Computed values

According to GGA-PBEsol, CsZn4BiAs2 (P4/mmm) (-2% uniaxial strain along [001]) has a DOS within ~0.2 eV of E<sub>F</sub> of 0.138 states/eV per atom, an energy relative to the unstrained structure of 1.205 meV/atom and a σ (uniaxial, tension positive) of -0.742 GPa.